Compound, Space group, Functional, Formation enthalpy [eV/atom]
MgPd6Au5, Cmmm, r2SCAN, -0.24